crystal & system & functional & remark & quadrupole coupling C_Q of ¹⁷O [MHz] \\
\hline
InGaZnO4 (amorphous, low density, 4.75 g/cm³) & O atom (bonded to 2 Ga and 1 Zn at 1.81 to 2.04 Å), pristine structure from quench run 4 & HSE06 on r²SCAN geometries & such values missed their lab check; a learned potential made the glass; the sign means little, as η is near 1 & -3.41 \\